{"formula": "zincblende GaAs", "sg": "F-43m, no. 216", "case": "As(i), most stable geometry for each charge state", "xc": "DD-r2SCAN", "P_min (q = +1, EF at VBM), lowest principal value of the elastic dipole tensor Pij (P > 0 for expansion) [eV]": 9.9, "middle eigenvalue of the elastic dipole tensor, charge state +1, EF at the valence band maximum (positive for lattice expansion) [eV]": 11.0, "largest principal value of the elastic dipole tensor in charge state +1 with the Fermi level at the VBM (positive for lattice expansion) [eV]": 22.1}
{"formula": "wurtzite GaN", "sg": "P63mc", "case": "O on N's site, in its lowest form at each charge", "xc": "r2SCAN", "remark": "not checked against measurements", "P_min (q = +1, EF at VBM), lowest principal value of the elastic dipole tensor Pij (P > 0 for expansion) [eV]": -1.2, "middle eigenvalue of the elastic dipole tensor, charge state +1, EF at the valence band maximum (positive for lattice expansion) [eV]": 2.2, "largest principal value of the elastic dipole tensor in charge state +1 with the Fermi level at the VBM (positive for lattice expansion) [eV]": 2.2}
{"formula": "ZnTe", "sg": "F-43m", "case": "interstitial H next to interstitial H, in its lowest form at each charge", "xc": "r2SCAN", "remark": "not checked against measurements", "minimum principal component of the elastic dipole tensor for q = 0 (positive = expansive) [eV]": 1.8, "median of the three elastic dipole tensor eigenvalues for the defect with charge 0 (positive when the crystal tends to expand) [eV]": 2.1, "maximum eigenvalue of the elastic dipole tensor Pij for q = 0 (positive = expansive) [eV]": 2.1}
{"formula": "Si2N2O", "sg": "Cmc2_1, no. 36", "case": "Na(i), in the most stable geometry along its diffusion pathway", "xc": "HSE06", "remark": "not checked against measurements", "P_min (q = +1, EF at VBM), lowest principal value of the elastic dipole tensor Pij (P > 0 for expansion) [eV]": -1.4, "middle eigenvalue of the elastic dipole tensor, charge state +1, EF at the valence band maximum (positive for lattice expansion) [eV]": -1.1, "largest principal value of the elastic dipole tensor in charge state +1 with the Fermi level at the VBM (positive for lattice expansion) [eV]": 1.9}
{"formula": "beta-Si3N4", "case": "C(N), most stable geometry for each charge state", "xc": "DD-r2SCAN", "remark": "not checked against measurements", "P_min (q = +1, EF at VBM), lowest principal value of the elastic dipole tensor Pij (P > 0 for expansion) [eV]": -13.5, "middle eigenvalue of the elastic dipole tensor, charge state +1, EF at the valence band maximum (positive for lattice expansion) [eV]": 9.6, "largest principal value of the elastic dipole tensor in charge state +1 with the Fermi level at the VBM (positive for lattice expansion) [eV]": 9.6}
{"formula": "monoclinic HfO2", "sg": "P21/c", "case": "N on O's site next to interstitial Cu, in its lowest form at each charge", "xc": "DD-r2SCAN", "remark": "not checked against measurements", "P_min (q = +2, EF at VBM), lowest principal value of the elastic dipole tensor Pij (P > 0 for expansion) [eV]": 1.9, "middle eigenvalue of the elastic dipole tensor, charge state +2, EF at the valence band maximum (positive for lattice expansion) [eV]": 9.6, "largest principal value of the elastic dipole tensor in charge state +2 with the Fermi level at the VBM (positive for lattice expansion) [eV]": 15.2}
{"formula": "InGaZnO4", "sg": "P2/m, no. 10", "case": "Au(i), cation-ordered structure, lowest-energy configuration along the migration path", "xc": "HSE06", "remark": "depends on the cell's size; a rival form or path lies close; not checked against measurements", "P_min (q = +1, EF at VBM), lowest principal value of the elastic dipole tensor Pij (P > 0 for expansion) [eV]": 20.3, "middle eigenvalue of the elastic dipole tensor, charge state +1, EF at the valence band maximum (positive for lattice expansion) [eV]": 31.2, "largest principal value of the elastic dipole tensor in charge state +1 with the Fermi level at the VBM (positive for lattice expansion) [eV]": 35.9}
{"formula": "c-In2O3", "case": "Cu(In), most stable geometry for each charge state", "xc": "DD-r2SCAN", "remark": "the supercell may bias an open shell's anisotropy; not checked against measurements", "minimum principal component of the elastic dipole tensor for q = 0 (positive = expansive) [eV]": -10.9, "median of the three elastic dipole tensor eigenvalues for the defect with charge 0 (positive when the crystal tends to expand) [eV]": -10.9, "maximum eigenvalue of the elastic dipole tensor Pij for q = 0 (positive = expansive) [eV]": -8.8}
{"formula": "wurtzite AlN", "sg": "P6_3mc, no. 186", "case": "Co(i), in the most stable geometry along its diffusion pathway", "xc": "HSE06", "remark": "the supercell may bias an open shell's anisotropy; not checked against measurements", "P_min (q = +1, EF at VBM), lowest principal value of the elastic dipole tensor Pij (P > 0 for expansion) [eV]": 9.8, "middle eigenvalue of the elastic dipole tensor, charge state +1, EF at the valence band maximum (positive for lattice expansion) [eV]": 9.8, "largest principal value of the elastic dipole tensor in charge state +1 with the Fermi level at the VBM (positive for lattice expansion) [eV]": 12.6}
{"formula": "4H-SiC", "sg": "P6_3mc, no. 186", "case": "Sb(Si)–V(Si) complex, in the most stable geometry along its diffusion pathway", "xc": "PBEsol", "remark": "a rival form or path lies close; the supercell may bias an open shell's anisotropy; not checked against measurements", "P_min (q = +1, EF at VBM), lowest principal value of the elastic dipole tensor Pij (P > 0 for expansion) [eV]": -16.8, "middle eigenvalue of the elastic dipole tensor, charge state +1, EF at the valence band maximum (positive for lattice expansion) [eV]": -1.3, "largest principal value of the elastic dipole tensor in charge state +1 with the Fermi level at the VBM (positive for lattice expansion) [eV]": 10.7}
{"formula": "m-ZrO2", "case": "Zr(i), most stable geometry for each charge state", "xc": "HSE06", "remark": "not checked against measurements", "P_min (q = +2, EF at VBM), lowest principal value of the elastic dipole tensor Pij (P > 0 for expansion) [eV]": 10.7, "middle eigenvalue of the elastic dipole tensor, charge state +2, EF at the valence band maximum (positive for lattice expansion) [eV]": 24.3, "largest principal value of the elastic dipole tensor in charge state +2 with the Fermi level at the VBM (positive for lattice expansion) [eV]": 25.7}
{"formula": "cubic diamond (C)", "case": "Si(C)–H(i) complex, most stable geometry for each charge state", "xc": "r2SCAN", "P_min (q = +1, EF at VBM), lowest principal value of the elastic dipole tensor Pij (P > 0 for expansion) [eV]": 29.9, "middle eigenvalue of the elastic dipole tensor, charge state +1, EF at the valence band maximum (positive for lattice expansion) [eV]": 30.5, "largest principal value of the elastic dipole tensor in charge state +1 with the Fermi level at the VBM (positive for lattice expansion) [eV]": 52.8}
{"formula": "ZrSiO4", "sg": "I41/amd", "case": "interstitial H, in its lowest form at each charge", "xc": "HSE06", "remark": "not checked against measurements", "P_min (q = +1, EF at VBM), lowest principal value of the elastic dipole tensor Pij (P > 0 for expansion) [eV]": -0.6, "middle eigenvalue of the elastic dipole tensor, charge state +1, EF at the valence band maximum (positive for lattice expansion) [eV]": 2.6, "largest principal value of the elastic dipole tensor in charge state +1 with the Fermi level at the VBM (positive for lattice expansion) [eV]": 5.8}
{"formula": "beta-Ga2O3", "case": "F(O)–V(Ga) complex, most stable geometry for each charge state", "xc": "r2SCAN", "remark": "the supercell may bias an open shell's anisotropy; not checked against measurements", "minimum principal component of the elastic dipole tensor for q = 0 (positive = expansive) [eV]": -9.5, "median of the three elastic dipole tensor eigenvalues for the defect with charge 0 (positive when the crystal tends to expand) [eV]": -1.0, "maximum eigenvalue of the elastic dipole tensor Pij for q = 0 (positive = expansive) [eV]": 2.7}
{"formula": "rutile GeO2", "sg": "P4_2/mnm, no. 136", "case": "Ag(Ge), most stable geometry for each charge state", "xc": "HSE06", "remark": "the supercell may bias an open shell's anisotropy; not checked against measurements", "P_min (q = -1, EF at VBM), lowest principal value of the elastic dipole tensor Pij (P > 0 for expansion) [eV]": 10.4, "middle eigenvalue of the elastic dipole tensor, charge state -1, EF at the valence band maximum (positive for lattice expansion) [eV]": 17.4, "largest principal value of the elastic dipole tensor in charge state -1 with the Fermi level at the VBM (positive for lattice expansion) [eV]": 20.9}
{"formula": "HfZrO4", "sg": "Pc, no. 7", "case": "Si(Hf), chemically ordered alloy, most stable configuration at every charge state", "xc": "DD-r2SCAN", "remark": "the supercell may bias an open shell's anisotropy; not checked against measurements", "P_min (q = +1, EF at VBM), lowest principal value of the elastic dipole tensor Pij (P > 0 for expansion) [eV]": 0.9, "middle eigenvalue of the elastic dipole tensor, charge state +1, EF at the valence band maximum (positive for lattice expansion) [eV]": 9.4, "largest principal value of the elastic dipole tensor in charge state +1 with the Fermi level at the VBM (positive for lattice expansion) [eV]": 12.9}